First-principles data

compound & space group & case & theory & remark & result \\
\hline
cubic CuZrF$_{6}$ & - & - & r²SCAN+D3(BJ) & - & density of states within about 0.2 eV of the Fermi level 0.528 states/eV per atom; spin polarisation near the Fermi level -100 %; largest spin moment on one atom 0.816 μB; energy relative to the P-3 structure -83.54 meV/atom \\
ordered Mg$_{0.4}$Hg$_{0.6}$S & I$\bar{4}$m2, No. 119 & - & PBEsol+D3(BJ) & doubtful: it relaxed to a cell whose proportions differ from the given one's by over 8% & computed smallest direct gap 0.970 eV \\
InBiTe$_{2}$ & C2/c, No. 15 & - & mBEEF & - & density of states within about 0.2 eV of the Fermi level 0.347 states/eV per atom \\
Cs2NaCoC6N6 & Fm-3m & +3.6% biaxial strain in the (001) plane, other dimensions held & GGA-PBEsol & - & energy relative to the unstrained cell 7.522 meV/atom; mean in-plane stress, positive in tension 1.586 GPa \\
La2PtCuAl4 & Amm2 & - & r²SCAN & - & volume 21.0 Å³/atom \\
Na$_{3}$Eu$_{3}$Sb$_{2}$Bi & P$\bar{6}$2m, No. 189 & - & GGA-PBEsol & - & volume 29.5 Å³/atom \\
NbMnNiAl & F-43m & - & r²SCAN+rVV10 & - & density of states within about 0.2 eV of the Fermi level 0.762 states/eV per atom; mean Fermi velocity 2.879 10⁵ m/s \\
CdClI & P2$_{1}$/m, No. 11 & - & r²SCAN+rVV10 & - & volume 31.5 Å³/atom \\
Cu7Ag & Fm-3m & - & GGA-PBEsol & - & lowest optical phonon at the zone centre (negative if imaginary) 94.64 cm⁻¹ \\
H8N2ClF & F-43m & - & HSE & - & energy of formation -0.75 eV/atom \\
ordered MgGeSb$_{1.5}$P$_{0.5}$ & C2, No. 5 & - & r²SCAN & - & energy of formation -0.18 eV/atom \\
Zr$_{2}$RuPt$_{3}$Si$_{4}$ & P$\bar{4}$m2, No. 115 & at 20 gigapascals & r²SCAN & - & density of states within about 0.2 eV of the Fermi level 0.316 states/eV per atom \\
AgCu & P4/mmm, No. 123 & - & r²SCAN & - & elastic constant C13 112.7 GPa; elastic constant C33 140.8 GPa; elastic constant C44 60.09 GPa; Poisson's ratio (Hill average) 0.362; longitudinal speed of sound in a polycrystal 4.245 km/s; transverse speed of sound in a polycrystal 1.974 km/s \\
Ta$_{4}$HfW$_{5}$ & P4/mmm, No. 123 & - & mBEEF & - & density of states within about 0.2 eV of the Fermi level 0.813 states/eV per atom \\
ordered In$_{0.5}$Ga$_{0.5}$BAs$_{2}$ & Cm, No. 8 & at 5 gigapascals & r²SCANh & - & onset of strong absorption (10 per μm) 2.840 eV; reflectance at 589 nm 31.55 %; refractive index at 589 nm 3.557; extinction coefficient at 589 nm 0.148; refractive index at 193 nm 2.233; extinction coefficient at 193 nm 3.074 \\
NaNCO & R3m & -2.4% biaxial strain in the (0001) plane & GGA-PBEsol & without LO-TO splitting & top optical phonon 2281 cm-1 \\
Cs$_{2}$CdGeO$_{4}$ & I$\bar{4}$, No. 82 & - & GGA-PBEsol & - & lowest optical phonon at the zone centre (negative if imaginary) 51.64 cm⁻¹; mean electronic relative permittivity 3.656; long-wavelength refractive index (mean over directions) 1.912; birefringence (extraordinary less ordinary index) -0.043 \\
reidite (ZrSiO$_{4}$) & - & (110)-plane biaxial strain: -0.75% & GGA-PBEsol & - & energy relative to the unstrained cell 1.600 meV/atom; mean in-plane stress, positive in tension -3.144 GPa \\
ordered Si$_{0.5}$Ge$_{0.5}$C & P3m1, No. 156 & at 2 gigapascals & GGA-PBEsol & - & mean electron mass 0.39 m_e \\
CaAt2 & P-3m1 & - & HSE06+D3 & - & elastic constant C33 11.10 GPa; elastic constant C44 2.73 GPa; Poisson's ratio (Hill average) 0.266 \\
CaScS2 & R-3m & - & HSE & - & density of states within about 0.2 eV of the Fermi level 0.337 states/eV per atom; mean Fermi velocity 6.295 10⁵ m/s; shear modulus (Hill average) 56.89 GPa; Young's modulus (Hill average) 138.7 GPa; elastic constant C11 152.9 GPa; elastic constant C12 39.54 GPa \\
ZnTlGaSe$_{2}$Te$_{2}$ & C2, No. 5 & at the lattice parameters of ZnInGaSe$_{2}$Te$_{2}$ & PET-OMat-S (machine-learned potential) & - & shear modulus (Hill average) 16.17 GPa; Young's modulus (Hill average) 40.97 GPa; Poisson's ratio (Hill average) 0.267; longitudinal speed of sound in a polycrystal 2.942 km/s; transverse speed of sound in a polycrystal 1.658 km/s; elastic Debye temperature 176.0 K \\
Mn4Co2SnSi & P-4m2 & - & PET-OMat-S (machine-learned potential) & - & energy of formation -0.17 eV/atom \\
TiW & P4$_{2}$/mmc, No. 131 & - & GGA-PBEsol & - & energy of formation -0.03 eV/atom \\